{"formula": "Ag5Cu3", "sg": "P4/mmm", "case": "Pb substituting for Ag (site 2 of 3), 1 in 20", "xc": "DFT (LDA)", "remark": "doubtful: it includes the strain energy of another functional's geometry", "energy of substitution [eV]": 0.43}
{"formula": "SrPdP", "sg": "P213, No. 198", "case": "silver-for-palladium substitution (AgPd), substituted fraction x = 1/8", "xc": "hybrid DFT (HSE06)", "energy of substitution [eV]": 1.46}
{"formula": "K4ZnAsP", "sg": "R3m", "case": "Rb at the K position (next to 3 As, 6 K and 1 P), on 1 of 16 sublattice sites", "xc": "DFT (r2SCAN)", "energy of substitution [eV]": 0.08}
{"formula": "Ta5GaB2", "sg": "Fmmm, No. 69", "case": "carbon-for-boron substitution (CB), substituted fraction x = 1/8", "xc": "optB86b-vdW", "remark": "doubtful: it includes the strain energy of another functional's geometry", "energy of substitution [eV]": 0.73}
{"formula": "La5AgPb3", "sg": "P63/mcm, No. 193", "case": "strontium-for-lanthanum substitution (SrLa) (14-fold site), substituted fraction x = 1/20", "xc": "hybrid DFT (HSE06)", "energy of substitution [eV]": 0.21}
{"formula": "ordered TaAs0.4P0.6", "sg": "P-6m2, No. 187", "case": "germanium-for-arsenic substitution (GeAs), substituted fraction x = 1/6", "xc": "hybrid DFT (HSE06)", "energy of substitution [eV]": 1.44}
{"formula": "In4NPAs2", "sg": "P-42m", "case": "Si substituting for As, 1 in 8", "xc": "DFT-PBEsol", "energy of substitution [eV]": 1.41}
{"formula": "lutetium orthovanadate (LuVO4)", "sg": "Cmcm, No. 63", "case": "tantalum-for-vanadium substitution (Ta(V)), substituted fraction x = 1/6", "xc": "hybrid DFT (HSE06)", "remark": "doubtful: it includes the strain energy of another functional's geometry", "energy of substitution [eV]": -0.80}
{"formula": "Pt3Ag5", "sg": "R-3m", "case": "Cd substituting for Ag (site 1 of 3), 1 in 20", "xc": "DFT-PBEsol", "energy of substitution [eV]": -0.56}
{"formula": "Y3Zn4Al7", "sg": "C2/m, No. 12", "case": "magnesium-for-zinc substitution (MgZn) (9-fold site), substituted fraction x = 1/12", "xc": "DFT-PBEsol", "energy of substitution [eV]": 0.88}
{"formula": "Cu2B2S3Se", "sg": "C2, No. 5", "case": "tellurium-for-sulfur substitution (TeS) (site 2 of 2), substituted fraction x = 1/12", "xc": "SG4", "energy of substitution [eV]": 1.64}
{"formula": "La5Sn2O12", "sg": "C2/m", "case": "As substituting for Sn, 1 in 4", "xc": "PET-MAD-S 1.6 (machine-learned potential)", "energy of substitution [eV]": -0.20}